GaCl2I (space group C2/m), at 6 GPa by PET-OMat-S+D3(BJ) (machine-learned potential) => lowest optical-branch frequency at the BZ center (negative for an imaginary mode) -39.47 cm^-1
Sc2InAl2N5 (space group R-3m) by DFT (r2SCAN) => lowest optical-branch frequency at the BZ center (negative for an imaginary mode) 103.7 cm^-1, mean κ_lat (T = 300 K) 10.14 W m-1 K-1, basal-plane (⊥ c) lattice thermal conductivity at room temperature 12.12 W m-1 K-1, c-axis phonon thermal conductivity κ_ph at room temperature 6.172 W m-1 K-1, isotropic average of the lattice thermal conductivity tensor at room temperature in the absence of isotopic disorder 10.15 W m-1 K-1
VCrC (space group P3m1), lattice fixed to that of HfCrC by DFT (r2SCAN) (remark: doubtful: the cells may be in different spin or electronic states, so their differences needn't come from the stated change) => lowest optical-branch frequency at the BZ center (negative for an imaginary mode) 210.3 cm^-1
CuNb2S5O (space group P1) by DFT (r2SCAN) => lowest optical-branch frequency at the BZ center (negative for an imaginary mode) 89.73 cm^-1
CuInZrSe3 (space group P21/m) by DFT (r2SCAN) => lowest optical-branch frequency at the BZ center (negative for an imaginary mode) 28.24 cm^-1
BeAg2GeS4 (space group I-4) by PET-MAD-S 1.6 (machine-learned potential) => lowest optical-branch frequency at the BZ center (negative for an imaginary mode) 39.36 cm^-1
SrMgCdN2 (space group I4mm), lattice fixed to that of SrMgZnN2 by DFT-PBEsol => lowest optical-branch frequency at the BZ center (negative for an imaginary mode) -206.2 cm^-1
ScYS3 (space group R3c) by DFT-PBEsol => lowest optical-branch frequency at the BZ center (negative for an imaginary mode) 90.83 cm^-1, mean clamped-ion dielectric constant 7.592, zero-frequency electronic refractive index (directional average) 2.755, double refraction (n_e − n_o) 0.001
Sn3Ge3Si2 (space group R3m) by DFT-PBEsol => lowest optical-branch frequency at the BZ center (negative for an imaginary mode) 31.79 cm^-1
MgZn4Se2Te3 (space group R3m) by HSE12 => lowest optical-branch frequency at the BZ center (negative for an imaginary mode) 29.22 cm^-1
Hf3GeSn2 (space group P3m1) by optB88-vdW => lowest optical-branch frequency at the BZ center (negative for an imaginary mode) 14.41 cm^-1
MnInAl2 (space group I4/mmm) by PET-OMat-S (machine-learned potential) => lowest optical-branch frequency at the BZ center (negative for an imaginary mode) 90.64 cm^-1
WRh2Al3 (space group P4/mmm) by hybrid DFT (HSE06) => lowest optical-branch frequency at the BZ center (negative for an imaginary mode) 106.5 cm^-1
Y2PSb (space group P4/mmm) by DFT (LDA) => lowest optical-branch frequency at the BZ center (negative for an imaginary mode) 81.43 cm^-1
LiRuF6 (space group P312), ε_biax = +2% in the (11-20) plane by DFT-PBEsol => lowest optical-branch frequency at the BZ center (negative for an imaginary mode) 107.7 cm^-1
Na3AgTe (space group P63/m) by hybrid DFT (HSE06) => lowest optical-branch frequency at the BZ center (negative for an imaginary mode) -32.45 cm^-1